DFT results

formula  symmetry  method  result
monoclinic K3Tm(PO4)2  P21/m  r2SCAN meta-GGA  ⟨V_Bader⟩(K) 17.7 Å3; ⟨V_Bader⟩(Tm) 12.2 Å3; ⟨V_Bader⟩(P) 2.7 Å3; ⟨V_Bader⟩(O) 15.0 Å3
rhombohedral NiMnTe6  R-3  r2SCAN meta-GGA  ⟨V_Bader⟩(Ni) 12.7 Å3; ⟨V_Bader⟩(Mn) 13.2 Å3; ⟨V_Bader⟩(Te) 29.9 Å3
monoclinic Sc2Pd5Au5  C2/m  r2SCAN meta-GGA  ⟨V_Bader⟩(Sc) 9.9 Å3; ⟨V_Bader⟩(Pd) 16.9 Å3; ⟨V_Bader⟩(Au) 18.9 Å3
tetragonal CaPdGa3  I4mm  r2SCAN meta-GGA  ⟨V_Bader⟩(Ca) 14.3 Å3; ⟨V_Bader⟩(Pd) 24.0 Å3; ⟨V_Bader⟩(Ga) 19.3 Å3